Simulation summary

| compound | symmetry | functional | result |
|---|---|---|---|
| CaCu5-type YCu5(21-31) | - | r2SCAN | surface energy 1.59 J/m2 |
| Rb2Cu2ZrTe4 | C222 | r²SCAN+rVV10 | energy of formation -0.88 eV/atom |
| RuBe5(1 1 1) | F-43m | RPBE | adsorption energy of C by RPBE 1.82 eV |
| FeAlN2 | Pna21 | r2SCAN | energy of formation -0.83 eV/atom |
| cubic potassium bismuthate | Pn-3 | the study of doping limits (r²SCAN, against HSE06's band edges) | p-type doping limit above the valence-band top 1.88 eV; n-type doping limit below the conduction-band bottom -1.36 eV |
| Ag2HgGeTeS3 | Cm | r²SCAN+rVV10 | density 6.06 g/cm³; energy above competing phases 41 meV/atom; cohesive energy 3.08 eV/atom |
| Pt5Ga3 | Pmmm | r2SCAN | energy of formation -0.52 eV/atom |
| ordered Mg0.5Zn0.5Al2O4 | R-3m | r2SCAN | computed least direct gap 5.09 eV |